We ran RPBE on r2SCAN geometries on the recoil ejection of SiF3 from the surface of F-modified Si(100) (16.9 F atoms/nm² added to the clean p(2×2) buckled-dimer surface) (surface-normal impulse toward the vacuum on all of SiF$_{3}$, linked to the slab by 1 Si–Si bond, its Si located 0.67 Å below the uppermost atom, 1.18 nm² cell at 0 K) (remark: the same calculation in r2SCAN missed its lab check on differences between elements' cohesive energies) and found that its ΔE for removal of neutral SiF$_{3}$ to infinity (all atoms frozen) is 2.02 eV. We ran r2SCAN+rVV10 on r2SCAN geometries on the recoil ejection of SiF2 from the surface of Si0.5Ge0.5(100)-(2×1), with one H on each dimer atom, then modified (added HF: 1.6 per nm²) (kick along the outward normal to the group SiF2 as a whole, which has 1 Si-Si and 1 Si-Ge bonds to the surface and whose Si lies 1.45 Å below the highest atom, 1.22 nm² cell at 0 K) (remark: not checked against measurements) and found that its ΔE for removal of neutral SiF$_{2}$ to infinity (all atoms frozen) is 3.71 eV. When the recoil ejection of O from the surface of initially bare TiN(100), then modified (N replaced by O: 2.8 per nm²) (O bonded to 5 Ti atoms of the slab and 0.14 Å lower than the highest atom, initial velocity along the outward normal, 0.71 nm² supercell, T = 0 K) is calculated with RPBE on r2SCAN geometries (remark: not checked against measurements), the energy cost of removing a neutral oxygen atom with all atomic positions fixed is 7.38 eV. When the recoil ejection of H from the surface of α-cristobalite SiO2(101) with 2.4 OSiMe3 and 2.4 OH per nm² (kick along the outward normal to the H atom, which has 1 H-C bond to the surface and is outermost, 1.63 nm² cell at 0 K) is calculated with r2SCAN meta-GGA (remark: not checked against measurements), the energy cost of removing a neutral hydrogen atom with all atomic positions fixed is 4.79 eV. We ran HSE06 on r2SCAN geometries on the recoil ejection of H from the surface of structurally rearranged amorphous Si$_{3}$N$_{4}$ surface bearing NH$_{2}$ and NH groups (outermost H atom with 1 H-N bond to the surface, recoil along the outward surface normal, 1.16 nm² cell, 0 K) (remark: not checked against measurements; a learned potential made the glass) and found that its energy cost of removing a neutral hydrogen atom with all atomic positions fixed is 5.23 eV.